Simulation summary

compound & space group & functional & remark & highest-frequency Γ mode without LO–TO splitting [cm-1] \\
\hline
Pb(OH)I & Pnma & DFT-r2SCAN & without LO-TO splitting & 3722 \\
Sr$_2$GeO$_4$ & Pna2$_1$ & DFT-r2SCAN & without LO-TO splitting & 806 \\